When MnS6F2 (space group C2/m) (-2.4% biaxial strain parallel to (010)) is calculated with M11, the highest spin magnetic moment among all atomic sites is 4.780 Bohr magnetons.